First-principles data

According to ωB97X-D3(BJ), gaseous RuH(CO)⁺ (triplet, cation of: carbonylhydridoruthenium) has a zero-point energy of 0.394 eV.